DFT results

Compound & System & Functional & Remark & Al 2p CEBE (zero at EF, scale calibrated to one measured line) [eV] \\
\hline
TaN(001)/amorphous Al2O3/TaN(001) & Al atom (bonded to 4 O at 1.73 to 1.81 Å; 3.4 Å into the amorphous Al2O3 from the electrode's outer plane) in a stack & LAK ΔSCF on r²SCAN geometries & atoms' shifts narrowly missed their lab check; one small model of the interface; the stack has a lower, rebuilt form; the oxide's binding energies are probably too high & 76.22 \\
Mo(110)/a-Al2O3/Mo(110) & Al atom (bonded to 3 O at 1.82 to 1.86 Å and 3 Mo at 2.78 to 3.00 Å; 2.3 Å into the amorphous Al2O3 from the electrode's outer plane) in a stack & LAK ΔSCF on r²SCAN geometries & atoms' shifts narrowly missed their lab check; one small model of the interface; the stack has a lower, rebuilt form; the oxide's binding energies are probably too high & 74.01 \\